Calculated properties

formula	space group	system	theory	remark	apparent activation energy of b-axis diffusion at 300 °C, Lu vacancy mechanism, formation plus migration [eV]	Q_eff for Lu interstitial-mediated diffusion, ∥ b, 300 °C (E_f + Em) [eV]	Q_eff for Si interstitial-mediated diffusion, ∥ b, 300 °C (E_f + Em) [eV]
LuSi	Cmcm	0.2 at.% excess Lu	r2SCAN + dilute-defect thermodynamics	this method missed its lab check on diffusion in compounds	6.79	6.69	6.62